[r²SCAN] orthorhombic perovskite bismuth indate (Pna21, #33): C44 = 54.4 GPa, C55 = 62.8 GPa, C66 = 54.1 GPa
[r²SCAN] Sc2CrSi2 (C2/m, #12): C44 = 81.1 GPa, C55 = 74.1 GPa, C66 = 86.0 GPa, C15 = 3.5 GPa, C25 = -1.0 GPa, C35 = 6.7 GPa
[r²SCAN+rVV10] C13H11N3O3 (Pc, #7): C11 = 20.6 GPa, C12 = 16.2 GPa, C13 = 14.0 GPa, C22 = 20.6 GPa, C23 = 10.6 GPa, C33 = 20.3 GPa
[r²SCAN] Er3Rh3Ga8 (Immm): C11 = 185 GPa, C12 = 77.9 GPa, C13 = 70.2 GPa, C22 = 156 GPa, C23 = 81.0 GPa, C33 = 171 GPa
[r²SCAN] HfMnRh2 (Fm-3m, #225): C11 = 259 GPa, C12 = 153 GPa, C44 = 95.3 GPa
[r²SCAN] Ag3AuSeS (I213, #199): C11 = 72.2 GPa, C12 = 53.6 GPa, C44 = 16.3 GPa
[r²SCAN] Sc2VRh5B2 (P4/mbm, #127): C11 = 334 GPa, C12 = 141 GPa, C13 = 157 GPa, C33 = 329 GPa, C44 = 94.9 GPa, C66 = 111 GPa
[r²SCAN] Zr6ZnO (P-1): C24 = 26.7 GPa, C25 = -1.6 GPa, C26 = -2.7 GPa, C34 = 4.4 GPa, C35 = -11.4 GPa, C36 = 7.3 GPa
[r²SCAN] V4Ga3Al2 (C2/m): C46 = -8.0 GPa
[r²SCAN+U] tungsten bronze-type K2CeTa5O15: C11 = 321 GPa, C12 = 113 GPa, C13 = 82.9 GPa, C33 = 447 GPa, C44 = 79.1 GPa, C66 = 120 GPa
[r²SCAN] bismuth selenite (P21/c, #14): C44 = 30.8 GPa, C55 = 12.5 GPa, C66 = 18.6 GPa, C15 = -12.0 GPa, C25 = 2.0 GPa, C35 = -0.8 GPa
[r²SCAN+rVV10] Y5AuTe4 (I4/m, #87): C11 = 124 GPa, C12 = 33.9 GPa, C13 = 19.5 GPa, C33 = 168 GPa, C44 = 23.7 GPa, C66 = 35.3 GPa
[r²SCAN+U] Ca2NbMoO6 (C2/m): C11 = 302 GPa, C12 = 86.3 GPa, C13 = 136 GPa, C22 = 277 GPa, C23 = 142 GPa, C33 = 281 GPa
[r²SCAN] CaIn5Al (P4/mmm, #123): C11 = 68.1 GPa, C12 = 26.8 GPa, C13 = 36.8 GPa, C33 = 64.9 GPa, C44 = 16.5 GPa, C66 = 13.1 GPa
[r²SCAN] Sc6P2SeS3 (C2/m, #12): C46 = -10.1 GPa
[r²SCAN] α-sodium hexafluoroaluminate: C11 = 97.3 GPa, C12 = 43.4 GPa, C13 = 31.1 GPa, C22 = 112 GPa, C23 = 32.6 GPa, C33 = 103 GPa